Calculations on NiGeO3 [R-3] with r2SCAN+U yield a mass per unit volume of 6.18 g/cc and a decomposition energy ΔEd (compound minus competing phases) of 25 meV per atom.
Calculations on Ba₁₁Cd₆Sb₁₂ [C2/m] with r2SCAN+rVV10 yield a mass per unit volume of 5.78 g/cc, a decomposition energy ΔEd (compound minus competing phases) of -2 meV per atom and a crystal binding energy relative to isolated atoms of 3.32 eV per atom.